Calculated properties

compound  system  method  remark  Fermi level above the amorphous Hf0.5Zr0.5O2 VBM at which charge states +5 and +4 have equal formation energy [eV]
an O vacancy with added N near the interface of amorphous Hf0.5Zr0.5O2 on amorphous SiO2  1.2 Å into the amorphous Hf0.5Zr0.5O2 from interface 1  TASK  one site in one model; the passivant doesn't stay bonded at the defect; the defect moves or rebonds away from this site; includes a wider rearrangement of the stack; an unsure charge correction; the same calculation in HSE06 missed its lab check  0.90